DFT results

Calculations on W2ReOs4BeB2 [P4/mbm] with DFT (r2SCAN) yield an energy of formation of -0.19 eV per atom.
With DFT (r2SCAN), we obtain for BaHg2P2 [P-3m1] an energy of formation of -0.49 eV per atom.
With r²SCAN+rVV10, we obtain for AgGaSe2 [P-4m2] an energy of formation of -0.48 eV per atom. As measured, AgGaSe2 (I-42d) has a formation enthalpy of -239.4 kJ/mol, or -0.6203 eV/atom (298 K, EMF).
With r²SCAN+D4, we obtain for Ge2As2Te [Cmc2_1] an energy of formation of 0.01 eV per atom.
With DFT-PBE, we obtain for SrAuGe [P-6m2] an energy of formation of -0.69 eV per atom.
Calculations on Fe2N [P-1] with DFT (r2SCAN) yield an energy of formation of -0.02 eV per atom. Experimentally, Fe2N (ζ orthorhombic, Pbcn) has a formation enthalpy of -0.9 kcal/mol.
Calculations on ordered TlI1.5Br0.5 [P4/nmm] with r²SCAN+rVV10 yield an energy of formation of -0.55 eV per atom.
With DFT (r2SCAN), we obtain for NaMo6Se6S2 [R-3] an energy of formation of -0.76 eV per atom.